Simulation summary

r2SCAN ΔSCF on r2SCAN+rVV10 geometries predicts that a Cl atom (bonded to Si; Cl-Si 2.16 Å) of intact adsorbed Si2Cl6 on bare monoclinic HfO2(001) (coverage 0.95 per nm²) (remark: not checked against measurements; the surface is metastable, as it has a lower form; at best metastable, as a reacted form is lower) has a chemical shift ΔEb of the chlorine 2p3/2 binding energy relative to chlorine bonded to silicon in Si2Cl6 vapour of -2.99 eV, an initial-state component of the Cl 2p3/2 binding energy shift with respect to Cl bound to Si in gaseous Si2Cl6 of -1.79 eV and an electronic relaxation part of the chlorine 2p3/2 XPS shift, referenced to Cl attached to Si in Si2Cl6 vapour of -1.20 eV.
RPBE ΔSCF on r2SCAN+rVV10 geometries predicts that a Cl atom (bonded to In) of intact adsorbed InCl3 on 0.25 ML O(fcc)/Ir(111)-(2×2) (coverage 0.98 per nm²) (remark: not checked against measurements; partly dissociated, with a bond stretched by over 18%) has a ΔBE(Cl 2p3/2) vs. Cl bonded to In in InCl3(g) (adsorbate-free surface work function Φ added) of -2.54 eV.